First-principles data

WPt5 (P4/mmm), at 20 GPa | MACE-MPA-0 (machine-learned potential) | volume 14.7 Å³/atom
LiO (Fm-3m) | DFT-PBEsol | density of states within about 0.2 eV of the Fermi energy 1.234 states/eV per atom | mean Fermi speed 2.532 10⁵ m/s | structural energy difference relative to the P63/mmc form 511.1 meV/atom
CuIr4 (I4/m, #87) | MACE-MPA-0 (machine-learned potential) | Hill shear modulus 139.7 GPa | modulus of elasticity (Hill average) 369.0 GPa | stiffness matrix element C11 507.4 GPa | stiffness matrix element C12 258.7 GPa | stiffness matrix element C13 270.0 GPa | stiffness matrix element C33 470.5 GPa
ordered Sc2Si0.5Ge0.5Se (P2/m, #10) | DFT-r2SCAN | volume 20.8 Å³/atom
ordered CuIn0.5Al0.5O2 (P2/m, #10), -1% biaxial strain parallel to (100) | DFT-HSE06 | theoretical smallest valence-to-conduction band gap at the same k-point 2.279 eV
Lu8O8H7F (R3m, #160), under 20 GPa | DFT-r2SCAN | theoretical smallest valence-to-conduction band gap at the same k-point 3.421 eV
PtV2Ge4 (R-3m) | HISS | density of states within about 0.2 eV of the Fermi energy 0.204 states/eV per atom | DOS spin polarization near E_F 2.68 % | largest local magnetic moment (spin contribution) 2.443 Bohr magnetons
ordered Mg0.5Zn0.5S0.5Se0.5 (R3m, #160) | HSE06@PBE | theoretical E_gap 2.99 eV
In4BAs3Sb2 (R3m, #160), +1.5% (11-20) biaxial strain, out-of-plane dimension fixed | BEEF-vdW | strain energy 4.289 meV/atom | avg. in-plane stress (+ = tension) 1.559 GPa
Bi3Ba2Au8As (Pm, #6) | MACE-MPA-0 (machine-learned potential) (remark: doubtful: it relaxed to a cell whose proportions differ from the given one's by over 8%) | Hill shear modulus 10.04 GPa | modulus of elasticity (Hill average) 27.66 GPa | Poisson's ratio (Hill) 0.377 | aggregate compressional wave velocity V_P 2.108 km s⁻¹ | transverse sound velocity v_t of the polycrystalline aggregate 0.937 km s⁻¹ | elastic Debye temperature θ_D 105.7 K
Ir3Ta (I4/mmm, #139) | r2SCAN+D3(BJ) | density of states within about 0.2 eV of the Fermi energy 0.505 states/eV per atom | structural energy difference relative to the Pm-3m form 80.37 meV/atom
InBN2 (R3m, #160) | GW (G0W0 from PBEsol) | theoretical E_gap 1.69 eV